Crystal  Space group  Case  Theory  Remark  Substitution energy E_sub [eV]
Cu2Sn  P4/nmm, tetragonal  germanium-for-tin substitution (GeSn), 1 out of 8  r²SCAN+SOC  doubtful: it includes the strain energy of another functional's geometry  0.28
reidite (O4SiZr)  I41/a, tetragonal  chromium-for-silicon substitution (CrSi), 1 out of 8  N12  doubtful: it includes the strain energy of another functional's geometry  3.67
Co7Ge6Hf4  Im-3m, cubic  tungsten-for-cobalt substitution (WCo) (6-fold site), 1 out of 14  r²SCAN+rVV10  -  0.55
CuAu-ordered AlCuS2  -  cobalt-for-copper substitution (CoCu), 1 out of 16  DFT (PBEsol)  -  1.11
NbMoSn4  I4/mcm  Pb substituting for Sn, 1 in 16  SevenNet-l3i5 (machine-learned potential)  -  0.63
BaIn4Ge2  P42/mnm  Si substituting for Ge, 1 in 8  PET-OMAD-S (machine-learned potential)  -  0.42
MgCu2-type Al2La  -  germanium-for-aluminum substitution (GeAl), 1 out of 16  DFT-LDA  doubtful: it includes the strain energy of another functional's geometry  -0.28
alpha-AuTi  -  arsenic-for-titanium substitution (AsTi), 1 out of 16  r2SCAN meta-GGA  -  1.02
ZrTi5C6  C2/m  N substituting for C (site 1 of 2), 1 in 18  PET-MAD-S 1.6 (machine-learned potential)  -  -2.31
I4LiSc  C2/m, monoclinic  tellurium-for-iodine substitution (TeI) (next to 1 Li and 2 Sc), 1 out of 24  TM  doubtful: it includes the strain energy of another functional's geometry  1.87
K2O5Ti2  C2/m, monoclinic  nitrogen-for-oxygen substitution (NO) (next to 1 Ti), 1 out of 20  WC  doubtful: it includes the strain energy of another functional's geometry  5.21
NaCl-type CdS  -  gadolinium-for-cadmium substitution (GdCd), 1 out of 16  PET-OMat-S+D3(BJ) (machine-learned potential)  -  -3.80
La2PtAuZn4  Amm2  Ni substituting for Pt, 1 in 4  r2SCAN meta-GGA  -  1.70
Hf3Si  Pm-3n, cubic  zirconium-for-hafnium substitution (ZrHf), 1 out of 24  rev-vdW-DF2  doubtful: it includes the strain energy of another functional's geometry  -0.17
Ba2InSr  P1, triclinic  lanthanum-for-barium substitution (LaBa) (11-fold site), 1 out of 16  HSE06 hybrid DFT  -  0.27
Nb2Cr3Al  R-3m  Sn substituting for Al, 1 in 4  PET-OMat-S (machine-learned potential)  -  1.05
CNTa2  Cmc21, orthorhombic  boron-for-nitrogen substitution (BN), 1 out of 8  SevenNet-l3i5 (machine-learned potential)  -  2.44
L12 Pd3Ti  -  tungsten-for-titanium substitution (WTi), 1 out of 8  PET-OMat-S (machine-learned potential)  -  2.99
CN2Nb6  P312, trigonal  fluorine-for-nitrogen substitution (FN) (site 2 of 2), 1 out of 6  r2SCAN meta-GGA  -  1.62
Au4GeSb3  Pm-3m  In substituting for Au (next to 6 Sb), 1 in 16  r²SCAN+rVV10  -  0.03
C8Hf3NbTa4  P2/m, monoclinic  bismuth-for-tantalum substitution (BiTa) (site 1 of 3), 1 out of 8  HSE06 hybrid DFT  doubtful: it includes the strain energy of another functional's geometry  8.14
SiTa2  I4/mcm, tetragonal  tungsten-for-silicon substitution (WSi), 1 out of 8  MS-B86bl  doubtful: it includes the strain energy of another functional's geometry  3.05
O4SrY2  Fd-3m, cubic  lutetium-for-yttrium substitution (LuY), 1 out of 8  r²SCAN+D3(BJ)  -  0.05
AlNbCN  P3m1  Hf substituting for Nb (next to 1 C and 4 N), 1 in 12  rev-vdW-DF2  doubtful: it includes the strain energy of another functional's geometry  -0.93